Q: What does DD-RSH-CAM give for the In_C defect in cubic diamond (C) (remark: this method missed its lab check)?
A: The most positive stable charge is 1 e and the q_min (lowest stable charge state) is -1 e.